AgCu8 (I4/mmm), +0.8% biaxial strain in the (001) plane / r2SCAN / calculated E_gap 0.00 eV
PtSe2Br6 (P-1) / rVV10 (remark: doubtful) / a 4.687 angstrom / b 7.026 angstrom
orthorhombic AlIn3P3As (No. 38) / HSE06 / average volume per atom 24.9 A^3/atom
monoclinic CoC2N2S2 (No. 12), at 2 GPa / r²SCAN+rVV10 / magnetic moment per atom 0.43 Bohr magnetons per atom